* second intermediate in the aqueous cleavage of the Ti-O bond of TiF3-OSi(OH)3 (a cluster model of a silicate of Ti) by HF with H3O⁺, 3 further explicit waters, etchant at 1 mol/L, its parts already together, a path on which the metal first binds the new group; at this point: with the bond whole and a new group other than water on the metal: ωB97M-V/SMD//B3LYP-D4 Wiberg bond index of the Ti–O bond to the leaving group 0.23, IAO partial charge of the central Ti 1.66 e, q_IAO(leaving O) -0.87 e
* the third intermediate in the aqueous cleavage of the Ti-O bond of Ti(OH)2F-OTi(OH)3 (a cluster model of TiO2) by H2O2 (keeping its O-O bond), 3 further explicit waters, etchant at 1 mol/L, a path on which the metal first binds the new group; at this point: with the bond whole and a new group other than water on the metal: ωB97M-V/SMD//B3LYP-D4 Wiberg bond index of the Ti–O bond to the leaving group 0.51, q_IAO(leaving O) -0.82 e